Computed values

HSE06 run on alpha-Al2O3 (space group R-3c), Zn migration by the vacancy mechanism, path: the lowest for long-range travel along one line, on Al's site, paired with a vacancy of Al, charge -4 (remark: the pair may not be bound; a rival form or path lies close; not checked against measurements) finished: lowest principal value of the elastic dipole difference, saddle point minus orientation-averaged ground state (positive = expansive) = -0.1 eV, intermediate principal value of the saddle-point elastic dipole tensor relative to the orientation-averaged ground state (positive = expansive) = 4.6 eV, largest principal value of the saddle-point elastic dipole tensor relative to the orientationally averaged ground-state dipole tensor (positive for lattice expansion) = 17.0 eV